DFT results

cubic La₂AgSi (space group Fm3̄m) / optB86b-vdW / density of states N(E) averaged over approximately E_F ± 0.2 eV: 0.961 states/eV per atom / ⟨v_F⟩: 2.509 10⁵ m/s / VRH Poisson's ratio: 0.344 / polycrystalline longitudinal sound velocity: 3.744 km s⁻¹ / polycrystalline transverse sound velocity: 1.827 km s⁻¹ / Debye temperature from elastic constants: 206.3 K
tetragonal TaCo₂Al₅ (space group I4/mmm) / LDA (VWN) / density of states N(E) averaged over approximately E_F ± 0.2 eV: 0.220 states/eV per atom
rhombohedral SnSi₈C (space group R3m), -2.4% uniaxial strain along [11-20] / GFN1-xTB (tight binding) / density of states N(E) averaged over approximately E_F ± 0.2 eV: 0.155 states/eV per atom
orthorhombic NbW₂Ge₂Si₄ (space group Fmm2), -0.75% uniaxial strain along [010] / HSE12+SOC / density of states N(E) averaged over approximately E_F ± 0.2 eV: 0.223 states/eV per atom
rhombohedral InAl₄N₂Sb₃ (space group R3m) / DFT (PBEsol) / density of states N(E) averaged over approximately E_F ± 0.2 eV: 0.280 states/eV per atom
Sc4W3S (space group Cmmm) / hybrid DFT (HSE06) / density of states N(E) averaged over approximately E_F ± 0.2 eV: 0.454 states/eV per atom
Sc4SiGeTe2 (space group P2/m) / SCAN / density of states N(E) averaged over approximately E_F ± 0.2 eV: 0.147 states/eV per atom
beta-molybdenum digermanide (space group I4/mmm), +0.8% uniaxial strain along [110] / DFT (r2SCAN) / density of states N(E) averaged over approximately E_F ± 0.2 eV: 0.151 states/eV per atom / ⟨v_F⟩: 4.182 10⁵ m/s / strain energy: 0.984 meV per atom / tension-positive uniaxial stress: 2.878 GPa
tetragonal RhNi₃Cu₄ (space group I4/mmm), at 10 GPa / DFT (r2SCAN) / density of states N(E) averaged over approximately E_F ± 0.2 eV: 1.132 states/eV per atom / spin polarization P close to the Fermi level: -68.56 % / maximum local spin moment: 0.664 μ_B
hexagonal ZrPdNiAl (space group P6̄m2) / DFT (PBEsol) / density of states N(E) averaged over approximately E_F ± 0.2 eV: 0.675 states/eV per atom
orthorhombic IrPt₃Cu₂Al₃ (space group Pmm2) / SCAN / density of states N(E) averaged over approximately E_F ± 0.2 eV: 0.425 states/eV per atom
cubic ZrRuCoIn (space group F4̄3m) / DFT (r2SCAN) / density of states N(E) averaged over approximately E_F ± 0.2 eV: 0.154 states/eV per atom / ⟨v_F⟩: 3.111 10⁵ m/s / shear modulus (VRH average): 92.62 GPa / polycrystalline Young's modulus (Hill): 237.2 GPa / VRH Poisson's ratio: 0.281 / polycrystalline longitudinal sound velocity: 5.647 km s⁻¹